Simulation summary

crystal  symmetry  case  theory  result  lab value
triclinic Ca8La8Fe8RhSn7O48  P1  -  r²SCAN+U  shear modulus 80 GPa; Young's modulus 208 GPa  -
monoclinic TiTeSe  P21/m  -  r²SCAN+rVV10  density 5.60 g/cm³; energy above competing phases 12 meV/atom; cohesive energy 4.44 eV/atom; states at Fermi level 0.28 per eV per atom  TiTeSe (CdI2 type, P-3m1): density 5.79 g/cm³ (X-ray diffraction)
Ag3SF  R3  -  DFT-r2SCAN  formation energy -0.6 eV per atom  -
orthorhombic CeAsS (211) surface  Pnma  -  r²SCAN+rVV10  work function 3.2 eV  -
tetragonal K2MgGeTe4  I-42m  -  DFT-HSE06  calculated least direct gap 1.43 eV; calculated band gap with spin-orbit coupling 1.19 eV  -
tetragonal Ni47Ge16As  I4/mmm  -  DFT-r2SCAN  volume 11 Å³ per atom  -
tetragonal ordered AgGa0.5Al0.5S2  I-4  -  G₀W₀@r²SCAN (with r²SCAN's spin-orbit coupling added)  calculated least direct gap by G0W0 with spin-orbit coupling 2.90 eV; calculated excess of the least direct gap over the band gap by G0W0 with spin-orbit coupling 0.00 eV  -
SrGa2Te2Se2  Fddd  -  DFT-HSE06  formation energy -1.0 eV per atom  -
orthorhombic silver metagermanate (Ag2GeO3)  P212121  silver monovacancy  the study of a defect (r²SCAN, against HSE06's band edges)  defect's formation energy in mid-gap, under the growth that favours it 1.06 eV  -
orthorhombic Nb5Pt3  Cmmm  -  DFT-r2SCAN  magnetic moment 0.0 μB per atom  -
orthorhombic BaNi2Al3 (110) surface  Cmcm  NSP calculation  DFT-r2SCAN  work function 2.6 eV  -
tetragonal ScNb2O6  P42/mnm  -  DFT-r2SCAN  density 5.07 g/cm³; energy above competing phases 49 meV/atom; cohesive energy 6.87 eV/atom; states at Fermi level 0.20 per eV per atom  -